When RhPb [P-62m] is calculated with r2SCAN, the mass density is 12.24 g/cm³, the formation energy with respect to competing phases is -34 meV atom⁻¹, the cohesive energy per atom is 4.28 eV per atom and the electronic density of states at the Fermi level N(EF) is 0.28 per eV per atom.
We ran r2SCAN+U on CaMn2PtO6 [Cmmm] and found that its energy gain of the FM state over the most stable alternative spin configuration is 12 meV per magnetic atom.
We ran PBE on CaMn6P4 [P-6m2] and found that its enthalpy of formation is -0.61 eV per atom.
We ran r2SCAN on CsKFe2Se4 [C2] and found that its mean atomic volume is 31.0 Å3/atom.
We ran r2SCAN with spin-orbit coupling on LiZrPdTl [F-43m] and found that its r²SCAN band gap including spin–orbit coupling is 0.64 eV.
We ran r2SCAN+U on Cu2CoO3 [Pmmn] and found that its mass density is 6.38 g/cm³ and its formation energy with respect to competing phases is 38 meV atom⁻¹.
We ran r2SCAN+rVV10 on Li2ZnIn2S5 [P-1] and found that its mass density is 4.35 g/cm³, its formation energy with respect to competing phases is 81 meV atom⁻¹ and its cohesive energy per atom is 3.57 eV per atom.
When ordered Cs0.5Li0.5Br [P4/nmm] is calculated with r2SCAN, the mass density is 3.72 g/cm³, the formation energy with respect to competing phases is -4 meV atom⁻¹ and the cohesive energy per atom is 3.12 eV per atom.